DFT results

ilmenite-type MgGeO$_3$, -3% isotropic strain within the (10$\bar{1}$0) plane by HSE → lattice constant c 13.34 Å, calculated density 5.185 g/cm3, mean nearest-neighbour distance 1.863 Å, minimum first-shell distance around Mg 1.963 Å, maximum distance from Mg to its first-shell neighbors 2.181 Å, out-of-plane strain normal to (10$\bar{1}$0) 2.025 %; vs experimental value: MgGeO3 (ilmenite, R-3): a = 4.936, c = 13.76 Å (high-pressure form); unstrained MgGeO3 (ilmenite, R-3): density 4.97 g/cm³
Al$_3$Pt in #221 by r²SCAN → density of states within about 0.2 eV of the Fermi energy 0.424 states/eV per atom, Fermi velocity averaged over the Fermi surface 6.828 10⁵ m/s
Zr$_2$BC in #38 by GGA-PBEsol → density of states within about 0.2 eV of the Fermi energy 0.468 states/eV per atom, Fermi velocity averaged over the Fermi surface 3.941 10⁵ m/s, Hill-averaged shear modulus G$_H$ 132.9 GPa, Young's modulus (Voigt–Reuss–Hill average) 325.7 GPa, Voigt-Reuss-Hill Poisson ratio ν$_{VRH}$ 0.226, longitudinal sound speed in the polycrystalline material 7.388 km/s
Li$_4$CuNI$_2$ in #71 by PET-MAD-S 1.6 (machine-learned potential) → bulk modulus B$_0$ 32 GPa